Calculated properties

r2SCAN+rVV10 predicts that the band of the bend of OH bonded to Si (3 modes per cell) at the reacting site after the step O-H* + Hf(NMe2)4 → O-Hf(NMe2)3* + HNMe2 on β-Si3N4(0001) with 6.0 OH and 6.0 NH per nm² (1.5 nm² cell) (remark: such values missed their lab check in r2SCAN+rVV10; the product may have lower forms) has a harmonic wavenumber of the lowest mode in the band of 1014 cm^-1, an ω_harm (highest mode of the band) of 1050 cm^-1, a harmonic wavenumber ν̃ probed by a surface-normal electric field of 1044 cm^-1 and an ω_harm (E ∥ surface) of 1025 cm^-1.
r2SCAN+rVV10 gives the band of the antisymmetric C-H stretch of CH3 bonded to N (the highest in wavenumber of 3 such; 3 modes per cell) at the reacting site after the step Hf-O-H* + SiH(NMe2)3 → Hf-O-SiH(NMe2)2* + HNMe2 (earlier: HfCl4 binds at O-H and loses Cl as HCl, then H2O replaces the grafted group's Cl with OH, releasing HCl (three times)) on hydroxylated (101) face of α-cristobalite SiO2 with 4.9 OH nm⁻² present as single silanols (simulation cell of 1.6 nm²) (remark: such values missed their lab check in r2SCAN+rVV10; the product may have lower forms) a harmonic wavenumber of the lowest mode in the band of 3106 cm^-1 and an ω_harm (highest mode of the band) of 3134 cm^-1.